Relaxed structures from a DFT study of interstitial Hf at the perfect screw dislocation in Si (Fd-3m)

They can include metastable forms and reference structures, such as a clean host or a free molecule. Learned potentials proposed many of the starting structures, and made any amorphous part.

The defect in the dipole's cell (HfSi576, charge +1, net moment 1 μB), relaxed in r2SCAN:
577
Lattice="20.3435 -18.8596 1.9249 19.8426 18.8596 -1.9245 0 0 15.3992" pbc="T T T"
Si 28.892 9.818 -0.959
Si 13.287 8.964 -0.681
Si 26.657 9.082 -0.737
Si 13.28 6.608 -0.622
Si 24.413 13.011 -0.575
Si 17.762 5.881 -0.463
Si 24.434 5.957 -0.545
Si 19.979 6.689 -0.457
Si 19.973 9.045 -0.493
Si 15.506 9.772 -0.547
Si 22.194 9.851 -0.538
Si 15.506 12.13 -0.511
Si 22.189 12.208 -0.483
Si 17.724 12.935 -0.44
Si 17.787 3.527 -0.328
Si 17.703 15.289 -0.307
Si 19.913 16.106 -0.289
Si 13.566 -0.454 0.045
Si 15.729 0.366 -0.035
Si 39.064 0.388 0.011
Si 19.851 18.458 -0.043
Si 5.596 0.44 0.081
Si 26.834 -2.721 0.347
Si 28.771 0.536 0.262
Si 13.498 -2.812 0.354
Si 5.487 2.784 0.36
Si 34.528 3.471 0.388
Si 32.309 2.65 0.508
Si 11.315 -3.703 0.64
Si 7.719 3.504 0.61
Si 11.307 -6.021 0.716
Si 7.714 5.878 0.708
Si 30.021 6.677 0.842
Si 29.146 -9.037 0.937
Si 29.148 -6.669 0.878
Si 30.024 9.035 0.918
Si 9.055 -6.683 1.042
Si 9.931 9.008 0.984
Si 9.928 6.645 1.057
Si 31.366 -5.906 1.204
Si 27.782 3.701 1.232
Si 27.768 6.02 1.163
Si 12.165 9.757 1.202
Si 25.546 9.853 1.237
Si 31.356 -3.534 1.316
Si 12.203 2.676 1.349
Si 14.409 5.845 1.348
Si 25.545 12.217 1.3
Si 6.763 -2.664 1.377
Si 16.631 6.648 1.438
Si 23.318 6.719 1.397
Si 16.627 9.004 1.393
Si 23.317 9.074 1.37
Si 18.846 9.809 1.432
Si 14.385 12.912 1.404
Si 4.545 -3.486 1.501
Si 25.566 2.899 1.512
Si 14.422 3.487 1.49
Si 21.101 5.911 1.475
Si 18.839 12.164 1.479
Si 21.056 12.971 1.466
Si 33.589 -2.803 1.55
Si 10.283 -0.551 1.601
Si 18.91 2.743 1.629
Si 21.121 3.554 1.599
Si 21.028 15.324 1.607
Si 33.481 -0.458 1.815
Si 23.261 -0.324 1.837
Si 25.464 0.577 1.756
Si 16.776 -0.428 1.947
Si 2.198 0.416 1.908
Si 12.402 0.353 1.88
Si 18.98 0.393 1.892
Si 35.705 0.362 1.912
Si 6.675 -0.34 2.028
Si 23.275 -2.705 2.087
Si 19.159 -16.12 2.181
Si 21.37 -15.305 2.203
Si 21.142 -3.579 2.194
Si 16.822 -2.781 2.178
Si 21.35 -12.95 2.333
Si 19.081 -6.708 2.338
Si 14.613 -3.589 2.285
Si 35.658 2.706 2.265
Si 4.362 3.572 2.286
Si 16.883 -12.222 2.372
Si 23.569 -12.149 2.412
Si 16.873 -9.864 2.423
Si 23.57 -9.79 2.444
Si 19.096 -9.063 2.382
Si 14.631 -5.943 2.417
Si 21.31 -5.923 2.355
Hf 25.654 -1.924 2.409
Si 14.659 -13.025 2.461
Si 25.799 -6.633 2.519
Si 10.152 -2.774 2.508
Si 12.416 -9.088 2.62
Si 25.791 -8.99 2.582
Si 12.417 -6.741 2.627
Si 28.076 -3.517 2.635
Si 31.171 3.492 2.552
Si 8.813 2.865 2.657
Si 31.158 5.856 2.692
Si 28.03 -5.873 2.755
Si 28.878 0.587 2.771
Si 8.71 0.559 2.932
Si 28.894 9.829 2.898
Si 7.935 -5.866 3.034
Si 11.061 5.845 3.049
Si 32.515 -6.752 3.125
Si 28.926 2.886 3.081
Si 26.663 9.076 3.141
Si 7.945 -3.498 3.154
Si 11.061 3.479 3.184
Si 13.284 6.633 3.234
Si 26.662 6.718 3.153
Si 13.281 8.994 3.175
Si 30.261 -2.77 3.271
Si 24.433 5.948 3.321
Si 15.506 9.781 3.304
Si 22.19 9.843 3.311
Si 15.502 12.137 3.34
Si 24.408 13 3.264
Si 17.755 5.872 3.385
Si 19.974 6.681 3.39
Si 19.97 9.037 3.354
Si 22.186 12.2 3.364
Si 17.719 12.943 3.412
Si 34.72 -3.593 3.463
Si 3.394 -2.717 3.483
Si 15.561 2.699 3.47
Si 22.236 2.769 3.545
Si 17.776 3.516 3.518
Si 24.438 3.594 3.459
Si 17.697 15.298 3.548
Si 36.93 -2.784 3.56
Si 19.907 16.11 3.567
Si 3.241 -0.378 3.822
Si 20.09 -0.396 3.847
Si 36.876 -0.431 3.788
Si 15.601 0.358 3.823
Si 22.282 0.416 3.813
Si 39.083 0.385 3.837
Si 19.832 18.459 3.832
Si 13.377 -0.46 3.927
Si 5.406 0.435 3.9
Si 32.518 0.358 3.863
Si 27.035 -0.325 3.956
Si 22.495 -16.094 4.101
Si 18.034 -15.342 4.139
Si 17.931 -3.57 4.124
Si 20.136 -2.744 4.122
Si 30.403 -0.547 4.15
Si 13.485 -2.804 4.204
Si 5.473 2.793 4.212
Si 18.011 -12.985 4.276
Si 24.69 -12.934 4.338
Si 20.233 -12.176 4.268
Si 20.23 -9.816 4.309
Si 15.754 -6.727 4.33
Si 22.464 -6.644 4.314
Si 17.972 -5.925 4.256
Si 24.799 -3.543 4.344
Si 34.525 3.49 4.252
Si 13.545 -12.238 4.433
Si 15.759 -9.083 4.363
Si 22.458 -9.01 4.355
Si 24.722 -5.891 4.436
Si 32.304 2.682 4.39
Si 26.914 -12.157 4.511
Si 13.54 -9.886 4.499
Si 26.917 -9.804 4.527
Si 11.255 -3.527 4.455
Si 7.659 3.68 4.497
Si 11.265 -5.901 4.552
Si 27.126 -2.661 4.592
Si 7.673 5.999 4.575
Si 29.164 -6.709 4.727
Si 30.021 6.652 4.685
Si 29.149 -9.063 4.785
Si 9.938 9.012 4.84
Si 30.02 9.016 4.762
Si 9.05 -6.667 4.9
Si 9.926 6.656 4.905
Si 31.411 -6.026 5.04
Si 27.805 5.885 5.029
Si 31.435 -3.706 5.124
Si 27.815 3.509 5.126
Si 12.165 9.771 5.08
Si 25.531 9.874 5.085
Si 6.77 -2.696 5.198
Si 12.212 2.646 5.226
Si 14.408 5.832 5.196
Si 16.627 9.001 5.241
Si 23.311 9.074 5.222
Si 25.53 12.228 5.153
Si 4.55 -3.502 5.338
Si 14.43 3.469 5.343
Si 21.094 5.909 5.322
Si 16.63 6.642 5.288
Si 23.31 6.718 5.252
Si 18.848 9.808 5.279
Si 18.844 12.165 5.325
Si 14.389 12.913 5.264
Si 21.063 12.975 5.313
Si 33.613 -2.81 5.396
Si 25.581 2.791 5.368
Si 21.111 3.553 5.449
Si 8.689 0.529 5.452
Si 18.9 2.74 5.476
Si 21.039 15.331 5.453
Si 33.672 -0.451 5.702
Si 6.57 -0.373 5.733
Si 23.459 -0.387 5.729
Si 18.96 0.388 5.722
Si 25.676 0.448 5.696
Si 16.771 -0.434 5.75
Si 2.196 0.414 5.807
Si 35.836 0.363 5.774
Si 12.297 0.321 5.873
Si 19.166 -16.125 6.025
Si 21.377 -15.316 6.048
Si 21.3 -3.538 6.05
Si 16.811 -2.783 6.024
Si 14.604 -3.596 6.131
Si 23.525 -2.725 6.098
Si 35.679 2.703 6.108
Si 4.358 3.569 6.143
Si 21.354 -12.961 6.182
Si 16.886 -12.211 6.225
Si 19.102 -9.051 6.233
Si 19.094 -6.696 6.189
Si 21.316 -5.891 6.205
Si 14.665 -13.013 6.323
Si 23.573 -12.163 6.261
Si 16.88 -9.854 6.274
Si 23.569 -9.808 6.296
Si 14.629 -5.95 6.258
Si 12.408 -9.09 6.442
Si 25.803 -9.055 6.443
Si 12.406 -6.733 6.429
Si 25.805 -6.704 6.399
Si 8.822 2.75 6.364
Si 31.127 3.48 6.433
Si 10.159 -2.885 6.5
Si 28.033 -5.949 6.605
Si 28.084 -3.602 6.564
Si 31.137 5.85 6.551
Si 30.368 -0.581 6.668
Si 28.89 9.815 6.741
Si 10.264 -0.581 6.779
Si 7.917 -5.862 6.892
Si 11.045 5.838 6.894
Si 32.514 -6.735 7.023
Si 7.913 -3.497 7.032
Si 30.31 -2.89 6.983
Si 11.03 3.472 7.007
Si 26.653 6.727 6.952
Si 13.288 8.962 7.02
Si 26.656 9.076 6.962
Si 28.919 2.755 7.073
Si 13.28 6.607 7.078
Si 24.412 13.011 7.124
Si 17.76 5.88 7.236
Si 24.437 5.931 7.159
Si 19.978 6.687 7.241
Si 19.972 9.044 7.204
Si 15.506 9.772 7.153
Si 22.192 9.852 7.161
Si 15.508 12.129 7.19
Si 22.188 12.208 7.216
Si 34.72 -3.593 7.319
Si 3.414 -2.719 7.325
Si 15.575 2.707 7.328
Si 24.446 3.575 7.285
Si 17.725 12.936 7.261
Si 36.927 -2.782 7.421
Si 22.236 2.764 7.383
Si 17.784 3.526 7.372
Si 17.705 15.29 7.395
Si 19.914 16.107 7.413
Si 32.4 0.32 7.574
Si 22.281 0.41 7.604
Si 13.564 -0.453 7.744
Si 3.371 -0.377 7.681
Si 20.074 -0.402 7.673
Si 26.668 -0.371 7.725
Si 36.878 -0.432 7.688
Si 15.727 0.366 7.663
Si 39.065 0.388 7.712
Si 19.852 18.458 7.658
Si 5.596 0.439 7.782
Si 20.156 -2.752 7.933
Si 22.489 -16.093 7.963
Si 18.045 -15.338 7.984
Si 17.942 -3.566 7.96
Si 28.789 0.533 7.984
Si 18.015 -12.985 8.123
Si 20.233 -12.181 8.113
Si 17.965 -5.922 8.102
Si 24.643 -3.518 8.09
Si 13.493 -2.812 8.053
Si 5.486 2.782 8.06
Si 34.528 3.471 8.089
Si 24.691 -12.936 8.199
Si 20.224 -9.826 8.156
Si 15.753 -9.083 8.213
Si 22.446 -9.025 8.202
Si 15.745 -6.726 8.18
Si 22.439 -6.669 8.153
Si 32.309 2.647 8.211
Si 13.527 -12.23 8.286
Si 13.524 -9.866 8.346
Si 24.662 -5.875 8.253
Si 11.312 -3.704 8.339
Si 26.854 -2.695 8.277
Si 7.72 3.499 8.313
Si 26.909 -12.148 8.417
Si 26.919 -9.803 8.417
Si 11.305 -6.022 8.415
Si 7.715 5.871 8.414
Si 30.016 6.671 8.541
Si 29.157 -9.068 8.646
Si 29.171 -6.711 8.59
Si 30.022 9.029 8.617
Si 9.054 -6.686 8.741
Si 9.937 8.995 8.693
Si 9.931 6.635 8.763
Si 31.377 -5.914 8.907
Si 27.75 3.687 8.936
Si 27.764 6.006 8.864
Si 12.168 9.753 8.905
Si 25.546 9.852 8.935
Si 31.385 -3.54 9.018
Si 14.409 5.844 9.048
Si 25.545 12.216 8.999
Si 6.761 -2.665 9.077
Si 12.201 2.676 9.05
Si 16.63 6.648 9.137
Si 23.319 6.717 9.092
Si 16.627 9.004 9.093
Si 23.317 9.072 9.066
Si 18.846 9.811 9.13
Si 14.388 12.91 9.107
Si 4.543 -3.486 9.2
Si 25.563 2.801 9.216
Si 14.421 3.487 9.19
Si 21.101 5.909 9.169
Si 18.84 12.165 9.178
Si 21.056 12.972 9.165
Si 33.606 -2.804 9.252
Si 10.282 -0.551 9.299
Si 18.908 2.739 9.326
Si 21.119 3.553 9.292
Si 21.029 15.325 9.308
Si 33.483 -0.459 9.518
Si 25.49 0.444 9.541
Si 16.771 -0.431 9.644
Si 23.329 -0.383 9.589
Si 2.199 0.417 9.608
Si 12.401 0.353 9.579
Si 18.975 0.389 9.588
Si 35.705 0.361 9.615
Si 6.675 -0.341 9.729
Si 19.159 -16.121 9.881
Si 21.37 -15.306 9.903
Si 21.268 -3.543 9.895
Si 16.821 -2.784 9.868
Si 23.477 -2.725 9.933
Si 21.348 -12.952 10.033
Si 19.085 -6.703 10.035
Si 21.302 -5.896 10.047
Si 14.611 -3.591 9.979
Si 35.658 2.704 9.965
Si 4.362 3.572 9.986
Si 16.882 -12.221 10.071
Si 23.567 -12.152 10.111
Si 16.874 -9.863 10.121
Si 23.567 -9.795 10.144
Si 19.096 -9.059 10.08
Si 14.629 -5.945 10.115
Si 14.659 -13.026 10.161
Si 25.793 -6.638 10.224
Si 10.149 -2.775 10.206
Si 12.414 -9.091 10.319
Si 25.788 -8.993 10.286
Si 12.415 -6.743 10.326
Si 28.047 -3.503 10.297
Si 31.156 3.483 10.252
Si 28.029 -5.873 10.425
Si 8.814 2.862 10.359
Si 31.153 5.848 10.391
Si 28.806 0.562 10.504
Si 8.71 0.557 10.633
Si 28.893 9.83 10.596
Si 7.934 -5.867 10.733
Si 32.519 -6.756 10.83
Si 28.907 2.869 10.774
Si 11.062 5.842 10.755
Si 26.66 6.723 10.847
Si 26.663 9.079 10.839
Si 7.943 -3.498 10.853
Si 30.254 -2.776 10.943
Si 11.062 3.477 10.888
Si 13.285 6.631 10.936
Si 13.282 8.993 10.878
Si 24.434 5.948 11.013
Si 15.507 9.78 11.005
Si 22.191 9.845 11.007
Si 15.502 12.136 11.042
Si 24.409 13.001 10.963
Si 24.442 3.597 11.128
Si 17.754 5.873 11.083
Si 19.972 6.685 11.083
Si 19.97 9.04 11.05
Si 22.187 12.201 11.062
Si 17.72 12.942 11.113
Si 34.723 -3.594 11.168
Si 3.395 -2.717 11.184
Si 15.56 2.699 11.169
Si 22.235 2.781 11.237
Si 17.774 3.517 11.214
Si 36.931 -2.784 11.263
Si 17.697 15.298 11.251
Si 19.907 16.11 11.268
Si 26.768 -0.329 11.404
Si 3.242 -0.377 11.523
Si 20.083 -0.398 11.54
Si 36.877 -0.431 11.49
Si 15.598 0.357 11.52
Si 22.267 0.43 11.486
Si 39.083 0.386 11.538
Si 19.834 18.46 11.532
Si 13.375 -0.46 11.625
Si 5.407 0.436 11.6
Si 32.502 0.356 11.561
Si 22.495 -16.094 11.801
Si 18.033 -15.345 11.839
Si 17.929 -3.572 11.808
Si 20.132 -2.75 11.776
Si 30.382 -0.55 11.834
Si 24.627 -3.494 11.91
Si 13.482 -2.804 11.898
Si 5.473 2.794 11.912
Si 18.007 -12.989 11.976
Si 24.689 -12.934 12.038
Si 20.228 -12.182 11.967
Si 20.22 -9.825 12.007
Si 15.75 -6.729 12.028
Si 22.434 -6.663 11.996
Si 17.967 -5.926 11.95
Si 26.839 -2.656 12.046
Si 34.521 3.487 11.95
Si 13.54 -12.243 12.132
Si 15.756 -9.085 12.061
Si 22.443 -9.021 12.052
Si 24.656 -5.855 12.097
Si 32.299 2.681 12.086
Si 26.912 -12.157 12.213
Si 13.538 -9.89 12.198
Si 26.913 -9.802 12.228
Si 11.253 -3.527 12.152
Si 7.659 3.681 12.197
Si 11.265 -5.901 12.251
Si 7.672 6 12.275
Si 29.153 -6.7 12.411
Si 30.021 6.655 12.382
Si 29.144 -9.057 12.479
Si 9.933 9.025 12.539
Si 30.02 9.018 12.461
Si 9.05 -6.667 12.599
Si 9.923 6.665 12.604
Si 31.403 -6.026 12.737
Si 27.803 5.895 12.724
Si 31.414 -3.706 12.815
Si 27.807 3.522 12.812
Si 12.162 9.774 12.779
Si 25.532 9.877 12.783
Si 6.772 -2.696 12.898
Si 12.213 2.645 12.928
Si 14.41 5.831 12.896
Si 23.309 6.726 12.941
Si 16.629 9.001 12.942
Si 23.311 9.079 12.918
Si 25.532 12.23 12.852
Si 4.551 -3.502 13.038
Si 14.432 3.469 13.043
Si 21.091 5.924 13.016
Si 16.631 6.642 12.988
Si 18.85 9.808 12.979
Si 18.845 12.165 13.025
Si 14.384 12.913 12.963
Si 21.064 12.975 13.012
Si 33.599 -2.812 13.094
Si 25.568 2.817 13.05
Si 21.106 3.573 13.133
Si 8.69 0.529 13.152
Si 18.899 2.746 13.172
Si 21.041 15.33 13.153
Si 25.652 0.478 13.314
Si 33.662 -0.452 13.399
Si 6.571 -0.373 13.433
Si 16.768 -0.432 13.447
Si 23.441 -0.358 13.4
Si 18.955 0.395 13.413
Si 2.197 0.416 13.507
Si 35.828 0.361 13.473
Si 12.298 0.321 13.574
Si 19.166 -16.124 13.725
Si 21.378 -15.315 13.748
Si 21.247 -3.535 13.728
Si 16.804 -2.782 13.707
Si 23.444 -2.7 13.732
Si 14.6 -3.596 13.825
Si 35.677 2.702 13.806
Si 4.359 3.573 13.842
Si 21.354 -12.959 13.881
Si 16.883 -12.213 13.924
Si 19.097 -9.054 13.931
Si 19.085 -6.698 13.886
Si 21.303 -5.889 13.893
Si 14.661 -13.015 14.022
Si 23.573 -12.158 13.96
Si 16.876 -9.857 13.973
Si 23.565 -9.803 13.991
Si 14.629 -5.95 13.956
Si 28.062 -3.547 14.02
Si 12.408 -9.09 14.141
Si 25.793 -9.024 14.13
Si 12.407 -6.733 14.128
Si 25.782 -6.661 14.062
Si 8.823 2.75 14.063
Si 31.127 3.481 14.128
Si 10.162 -2.884 14.2
Si 31.135 5.852 14.249
Si 28.013 -5.902 14.272
Si 30.358 -0.578 14.352
Si 10.265 -0.58 14.48
Si 7.918 -5.861 14.591
Si 11.044 5.842 14.591
Si 26.655 6.735 14.649
Si 32.507 -6.731 14.722
Si 7.915 -3.497 14.731
Si 30.271 -2.879 14.667
Si 11.03 3.474 14.706
Si 28.913 2.76 14.754
Si 34.708 -3.593 15.019
Si 3.415 -2.719 15.025
Si 15.578 2.707 15.029
Si 24.438 3.607 14.963
Si 36.919 -2.782 15.121
Si 22.227 2.804 15.069
Si 26.632 -0.333 15.325
Si 32.392 0.322 15.271
Si 22.269 0.458 15.252
Si 3.372 -0.376 15.38
Si 20.069 -0.388 15.367
Si 36.876 -0.432 15.386
Si 20.114 -2.743 15.609
Si 22.49 -16.091 15.662
Si 18.043 -15.339 15.683
Si 17.912 -3.564 15.653
Si 24.536 -3.539 15.665
Si 18.013 -12.986 15.822
Si 20.232 -12.182 15.813
Si 22.427 -6.673 15.841
Si 17.964 -5.92 15.801
Si 24.691 -12.931 15.898
Si 20.22 -9.827 15.854
Si 15.752 -9.083 15.913
Si 22.442 -9.029 15.9
Si 15.744 -6.725 15.88
Si 24.648 -5.878 15.945
Si 13.526 -12.23 15.985
Si 13.523 -9.866 16.046
Si 26.908 -12.135 16.11
Si 26.914 -9.785 16.104
